Computed values

amorphous In-Ga oxide (In:Ga = 1:5), O atom (bonded to 3 Ga; 3.26 Å from the defect) at an O vacancy (charge 0; the missing O was bonded to 3 Ga; nearest metals Ga at 1.5 Å, Ga at 1.6 Å, Ga at 2.1 Å, Ga at 3.3 Å and Ga at 3.4 Å) by LAK on r²SCAN geometries (remark: such values missed their lab check; a learned potential made the glass) -> quadrupole coupling C_Q of ¹⁷O 4.63 MHz
a-InGaZnO (In:Ga:Zn = 4:2:3), O atom (bonded to 3 In; 2.43 Å from the defect) at an O vacancy with one H 2.8 Å away (charge -1; as H on metal; the missing O was bonded to 3 In; the metals nearest to the vacant site are In at 1.9 Å, In at 2.0 Å, In at 2.5 Å, In at 3.1 Å and In at 3.2 Å) by HSE06 on r²SCAN geometries (remark: such values missed their lab check; a learned potential made the glass; metals trap two of the electrons, and in HSE06 such forms are almost never as stable as charge +1) -> quadrupole coupling C_Q of ¹⁷O 6.27 MHz
a-GaZnO (Ga:Zn = 1:1), O atom (bonded to 2 Ga and 1 Zn; 3.22 Å from the defect) at an O vacancy holding one H (charge +1; as H on metal; the missing O was bonded to 1 Ga and 2 Zn; nearest metals Zn at 2.0 Å, Ga at 2.1 Å, Zn at 2.3 Å, Ga at 2.9 Å and Ga at 3.2 Å) by HSE06 on r²SCAN geometries (remark: such values missed their lab check; a learned potential made the glass) -> quadrupole coupling C_Q of ¹⁷O -5.81 MHz
a-InGaZnO (In:Ga:Zn = 2:1:3), O atom (bonded to 1 In, 1 Ga and 2 Zn at 1.85 to 2.32 Å), defect-free, quenched sample 6 by HSE06 on r²SCAN geometries (remark: such values missed their lab check; a learned potential made the glass) -> quadrupole coupling C_Q of ¹⁷O 2.87 MHz
a-InGaZnO (In:Ga:Zn = 2:3:1), O atom (bonded to 2 In and 2 Ga; to 3 Ga without the defect; 2.54 Å from the defect) at interstitial H (charge -1; as a hydroxyl; nearest metals Ga at 2.3 Å, Zn at 2.5 Å, In at 2.6 Å, Ga at 3.1 Å and In at 3.1 Å) by LAK on r²SCAN geometries (remark: such values missed their lab check; a learned potential made the glass; metals trap two of the electrons, and in HSE06 such forms are almost never as stable as charge +1; includes a lasting rearrangement of the glass) -> quadrupole coupling C_Q of ¹⁷O 2.38 MHz
a-InGaO (In:Ga = 1:1), O atom (bonded to 2 In and 1 Ga; 3.03 Å from the defect) at interstitial H (charge -1; as H on metal; nearest metals In at 1.8 Å, In at 2.1 Å, In at 3.1 Å, Ga at 3.3 Å and Ga at 3.3 Å) by r²SCAN (remark: such values missed their lab check; a learned potential made the glass; usually not the lowest form at this charge; includes a lasting rearrangement of the glass) -> quadrupole coupling C_Q of ¹⁷O 4.96 MHz, field-gradient asymmetry η 0.40
a-GaZnO (Ga:Zn = 1:2), O atom (bonded to 1 Ga and 3 Zn; 3.40 Å from the defect) at an O vacancy (charge +2; the missing O was bonded to 1 Ga and 3 Zn; nearest metals Zn at 2.1 Å, Ga at 2.3 Å, Zn at 2.5 Å, Zn at 2.7 Å and Zn at 2.9 Å) by LAK on r²SCAN geometries (remark: such values missed their lab check; a learned potential made the glass; includes a lasting rearrangement of the glass) -> quadrupole coupling C_Q of ¹⁷O -2.10 MHz
a-InGaZnO (In:Ga:Zn = 1:3:2), O atom (bonded to 1 Ga and 2 Zn; 3.44 Å from the defect) at an O vacancy with one H 3.6 Å away (charge -1; as H on metal; the missing O was bonded to 1 Ga and 3 Zn; the metals nearest to the vacant site are Zn at 1.2 Å, Ga at 1.6 Å, Zn at 2.4 Å, Ga at 3.0 Å and Ga at 3.5 Å) by r²SCAN (remark: such values missed their lab check; a learned potential made the glass; metals trap two of the electrons, and in HSE06 such forms are almost never as stable as charge +1) -> quadrupole coupling C_Q of ¹⁷O 5.23 MHz, field-gradient asymmetry η 0.36
a-InGaZnO (In:Ga:Zn = 1:3:6), O atom (bonded to 1 In and 3 Zn at 1.92 to 2.21 Å), defect-free, quenched sample 5 by r²SCAN (remark: such values missed their lab check; a learned potential made the glass) -> quadrupole coupling C_Q of ¹⁷O 1.87 MHz, field-gradient asymmetry η 0.82
a-GaZnO (Ga:Zn = 5:1), O atom (bonded to 3 Ga; 2.82 Å from the defect) at an O vacancy holding one H (charge -1; as H on metal; the missing O was bonded to 3 Ga; nearest metals Ga at 1.6 Å, Ga at 1.7 Å, Ga at 2.1 Å, Ga at 3.2 Å and Ga at 3.6 Å) by LAK on r²SCAN geometries (remark: such values missed their lab check; a learned potential made the glass; metals trap two of the electrons) -> quadrupole coupling C_Q of ¹⁷O 5.79 MHz
amorphous In-Ga-Zn oxide (In:Ga:Zn = 5:1:6), O atom (bonded to 3 In and 1 Zn at 1.97 to 2.21 Å), defect-free, quenched sample 7 by r²SCAN (remark: such values missed their lab check; a learned potential made the glass; the sign means little, as η is near 1) -> quadrupole coupling C_Q of ¹⁷O -1.68 MHz, field-gradient asymmetry η 0.98
a-InGaZnO (In:Ga:Zn = 1:4:1), O atom (bonded to 2 Ga and 1 Zn; 3.29 Å from the defect) at interstitial H (charge -1; as H on metal; nearest metals Zn at 1.6 Å, Ga at 1.8 Å, Ga at 2.4 Å, Ga at 2.8 Å and Ga at 2.9 Å) by r²SCAN (remark: such values missed their lab check; a learned potential made the glass; usually not the lowest form at this charge; includes a lasting rearrangement of the glass) -> quadrupole coupling C_Q of ¹⁷O 2.07 MHz, field-gradient asymmetry η 0.85
a-InGaZnO (In:Ga:Zn = 1:2:1), O atom (bonded to 1 In, 1 Ga and 1 Zn; 2.76 Å from the defect) at interstitial H (charge -1; as H on metal; nearest metals Zn at 1.6 Å, Ga at 1.9 Å, Ga at 3.0 Å, Ga at 3.1 Å and Ga at 3.2 Å) by HSE06 on r²SCAN geometries (remark: such values missed their lab check; a learned potential made the glass; usually not the lowest form at this charge) -> quadrupole coupling C_Q of ¹⁷O 5.71 MHz
a-InZnO (In:Zn = 1:3), O atom (bonded to 4 Zn; 3.44 Å from the defect) at an O vacancy (charge +2; the missing O was bonded to 4 Zn; nearest metals Zn at 2.2 Å, Zn at 2.4 Å, Zn at 2.5 Å, Zn at 2.8 Å and Zn at 3.5 Å) by LAK on r²SCAN geometries (remark: such values missed their lab check; a learned potential made the glass) -> quadrupole coupling C_Q of ¹⁷O -1.25 MHz
a-InGaZnO (In:Ga:Zn = 4:1:1), O atom (bonded to 4 In; 3.11 Å from the defect) at an O vacancy (charge 0; the missing O was bonded to 4 In; nearest metals In at 1.8 Å, In at 2.1 Å, In at 2.2 Å, In at 2.8 Å and In at 3.5 Å) by r²SCAN (remark: such values missed their lab check; a learned potential made the glass; includes a lasting rearrangement of the glass) -> quadrupole coupling C_Q of ¹⁷O -1.20 MHz, field-gradient asymmetry η 0.78
amorphous In-Ga-Zn oxide (In:Ga:Zn = 5:1:3), O atom (bonded to 1 In, 1 Ga and 2 Zn; 2.79 Å from the defect) at an O vacancy (charge 0; the missing O was bonded to 2 In and 2 Zn; nearest metals Zn at 1.5 Å, In at 1.9 Å, In at 2.0 Å, Zn at 2.9 Å and Zn at 3.5 Å) by LAK on r²SCAN geometries (remark: such values missed their lab check; a learned potential made the glass; the structure isn't a minimum in HSE06) -> quadrupole coupling C_Q of ¹⁷O 2.48 MHz